formula, space group, system, method, average outward relaxation of the first-neighbor shell around the defect [Å], displacement d_max of the most displaced host atom [Å]
ruthenium zinc boride RuZnB4, Pmm2, "neutral V_Ru defect, 24 atoms/cell", DFT-PBE, -0.028, 0.239
silver diphosphide, P2_1/c, "neutral V_P defect (5-fold site), 24 atoms/cell", DFT-PBE, 0.119, 0.403
copper silver bromide CuAgBr2, P-4m2, "neutral Ag_Cu defect, 32 atoms/cell", DFT (r2SCAN), 0.235, 0.237
WMo3Te8, P-6m2, "neutral Te vacancy (site 2 of 4), 36-atom cell", rev-vdW-DF2, 0.479, 1.764
iridium platinum silicide IrPt3Si4, Pm, "neutral V_Ir defect, 32 atoms/cell", DFT (r2SCAN), -0.082, 0.198
FePtNi6, P4/mmm, "neutral Fe vacancy, 32-atom cell", DFT-PBEsol, -0.022, 0.035
wollastonite (calcium metasilicate), P-1, "neutral V_O defect (site 1 of 9), 30 atoms/cell", DFT (r2SCAN), -0.262, 0.299
palladium platinum germanide PdPtGe, P1, "neutral V_Pt defect (site 2 of 3), 27 atoms/cell", DFT (r2SCAN), -0.077, 0.298
Cd2HgS2Se, P3m1, "neutral V_S defect (next to 4 Cd), 24 atoms/cell", DFT-PBE, -0.108, 0.721
Cu2GaBSe4, I-4, "neutral Ga_B defect, 32 atoms/cell", DFT (LDA), 0.293, 0.297
CuAu-ordered InGaSb2, P-4m2, "neutral Sb-on-In antisite, 32-atom cell", DFT-PBE, 0.116, 0.124
ordered MoS0.5Se1.5, P3m1, "neutral S_Mo defect (next to 3 S and 3 Se), 24 atoms/cell", PBE+D3(BJ), 0.085, 0.124
hafnium germanate, I4_1/a, "neutral V_Ge defect, 24 atoms/cell", DFT-PBE, 0.180, 0.193
W-Cu compound WCu, P4/mmm, "neutral Cu_W defect, 32-atom supercell at -3% (001) epitaxial strain", DFT-PBEsol, -0.013, 0.018
PbSi5C6, P3m1, "neutral C vacancy (site 3 of 6), 36-atom cell", DFT-PBE, -0.005, 0.256
Cu2Ga2SSe3, C2, "neutral V_Ga defect, 32 atoms/cell", DFT-PBE, -0.096, 0.179
hafnium zirconium titanium nitride HfZr2TiN4, P4/mmm, "neutral Hf_Ti defect, 32 atoms/cell", DFT (r2SCAN), -0.011, 0.032
scandium titanium nitride Sc3TiN4, Pm-3m, "neutral Sc_Ti defect, 32 atoms/cell", DFT-PBE, 0.062, 0.062
tetragonal silver indium sulfide, -, "neutral V_In defect, 32 atoms/cell", DFT (r2SCAN), -0.087, 0.234
MoN, P63/mmc, "neutral N vacancy, 32-atom cell", DFT-PBE, -0.002, 0.062
gallium aluminum oxide GaAlO3, R3c, "neutral V_Ga defect, 40 atoms/cell", DFT-PBEsol, 0.151, 0.210
Sc-Ta-Fe-Pt compound ScTaFe3Pt3, P-4m2, "neutral Fe_Pt defect (next to 4 Fe, 4 Pt and 4 Sc), 32-atom supercell at -1% (001) epitaxial strain", DFT-PBE, -0.021, 0.043
In3GaSe3S, P3m1, "neutral Ga vacancy, 32-atom cell", r2SCAN+D3(BJ), -0.525, 1.141
tantalum platinum selenide TaPtSe4, P-3m1, "neutral Se_Pt defect, 24 atoms/cell", rev-vdW-DF2, 0.125, 0.127